Simulation summary

We ran TASK on trigonal Sn2HfSSe5 [P3m1] and found that its me* is 0.43 m₀. When orthorhombic SnCa2Ba [Cmcm] (+0.8% (001) biaxial strain) is calculated with DFT-r2SCAN, the length of lattice vector a is 5.211 Å, the lattice constant b is 13.69 Å, the lattice parameter c is 9.024 Å, the ρ is 3.469 g/cm3, the average nearest-neighbor distance is 3.375 Å and the minimum first-shell distance around Ca is 3.243 Å.